{"compound": "Br3SrTl", "space_group": "R3c", "method": "DFT (LDA)", "formation enthalpy [eV atom⁻¹]": -1.81}
{"compound": "AsBi3S3Te3", "space_group": "Pm", "method": "r²SCAN+D3(BJ)", "formation enthalpy [eV atom⁻¹]": -0.26}
{"compound": "AlCu2", "space_group": "P21/m", "method": "DFT-PBEsol", "formation enthalpy [eV atom⁻¹]": -0.19, "measured": "AlCu2 (γ): formation enthalpy = -68.9 kJ/mol"}
{"compound": "GaLaSe2", "space_group": "Pmn21", "method": "optB88-vdW", "remark": "doubtful: it includes the strain energy of another functional's geometry", "formation enthalpy [eV atom⁻¹]": -1.45}
{"compound": "BaO6S2", "space_group": "R3", "method": "optPBE-vdW", "formation enthalpy [eV atom⁻¹]": -1.87}
{"compound": "BaGe3Zn", "space_group": "I4mm", "method": "r²SCAN+SOC", "formation enthalpy [eV atom⁻¹]": -0.34}
{"compound": "Sc2SbTe", "space_group": "P4/mmm", "method": "DFT-r2SCAN", "formation enthalpy [eV atom⁻¹]": -1.24}
{"compound": "Ca2NSbZn", "space_group": "P4/mmm", "method": "optB86b-vdW", "formation enthalpy [eV atom⁻¹]": -0.86}
{"compound": "ScSi2Y", "space_group": "Amm2", "method": "DFT (LDA)", "formation enthalpy [eV atom⁻¹]": -0.93}
{"compound": "BaPtSrZn", "space_group": "R3m", "method": "DFT (LDA)", "formation enthalpy [eV atom⁻¹]": -0.52}
{"compound": "AgBaLuSe3", "space_group": "Cmcm", "method": "DFT-HSE06", "formation enthalpy [eV atom⁻¹]": -1.72}
{"compound": "In2Ga2Sb3As", "space_group": "P4mm", "method": "DFT-r2SCAN", "formation enthalpy [eV atom⁻¹]": 0.04}
{"compound": "CaPRu2Si", "space_group": "I4mm", "method": "mBEEF", "formation enthalpy [eV atom⁻¹]": -0.85}
{"compound": "ordered NaAlS1.5Se0.5", "space_group": "C2", "method": "DFT-PBEsol", "formation enthalpy [eV atom⁻¹]": -1.17}
{"compound": "KLaO2", "space_group": "P63/mmc", "method": "MACE-MPA-0 (machine-learned potential)", "formation enthalpy [eV atom⁻¹]": -2.79}
{"compound": "Sn2Si3C4Ge", "space_group": "P3m1", "method": "DFT-r2SCAN", "formation enthalpy [eV atom⁻¹]": 0.44}